Simulation summary

Crystal & Space group & Theory & Refractive index n & Linear birefringence & experimental value \\
\hline
triclinic Cs6Lu8O18 & P-1 & r2SCAN, of the electrons alone, at long wavelengths & 1.860 & 0.072 & - \\
orthorhombic Au4AgI5 & C2221 & HSEsol, of the electrons alone, at long wavelengths & 2.274 & 0.357 & - \\
triclinic TiMnGeO5 & P-1 & HSE06, on the structure from r2SCAN+U, of the electrons alone, at long wavelengths & 2.040 & 0.143 & - \\
monoclinic copper(II) tantalate (CuTa2O6) & P21/c & HSE06, on the structure from r2SCAN+U, of the electrons alone, at long wavelengths & 2.215 & 0.116 & - \\
MgCd3Si4P8 & Cc & HSEsol, of the electrons alone, at long wavelengths & 2.941 & 0.046 & - \\
triclinic Mo3ZnSe4 & P1 & r2SCANh, of the electrons alone, at long wavelengths & 3.513 & 0.242 & - \\
monoclinic Ta2SnO6 & C2/c & r2SCAN, of the electrons alone, at long wavelengths & 2.362 & 0.190 & refractive index = 2.418 (at 589 nm, middle principal value) \\
monoclinic Ta2TiCoO8 & C2/m & HSE06, on the structure from r2SCAN+U, of the electrons alone, at long wavelengths & 2.275 & 0.326 & - \\
rhombohedral Ga18CdP18S & R3 & r2SCANh, of the electrons alone, at long wavelengths & 2.961 & 0.010 & - \\
triclinic Ti2Cr2O7 & P-1 & HSE06, on the structure from r2SCAN+U, of the electrons alone, at long wavelengths & 2.346 & 0.134 & - \\
Ca3Ti2O7 & Cmc21 & HSEsol, of the electrons alone, at long wavelengths & 2.112 & 0.027 & refractive index = 2.16 (at 589 nm, along c) \\
rhombohedral Nb3Ti3Fe2Ba7KO24 & R3m & PBEsol+U, of the electrons alone, at long wavelengths & 2.503 & 0.000 & - \\
monoclinic Sc3Gd5O12 & P21/c & HSE06, on the structure from r2SCAN, of the electrons alone, at long wavelengths & 2.043 & 0.058 & - \\
triclinic Nb2LaBaO3N3 & P1 & HSE06, of the electrons alone, at long wavelengths & 2.607 & 0.168 & - \\
vanadium dioxide(M) & - & PBEsol+U, on the structure from r2SCAN+U, of the electrons alone, at long wavelengths & 3.244 & 0.250 & refractive index = 2.76 (at 3400 nm) \\
triclinic HfRbF5 & P-1 & PBE0, of the electrons alone, at long wavelengths & 1.500 & 0.009 & - \\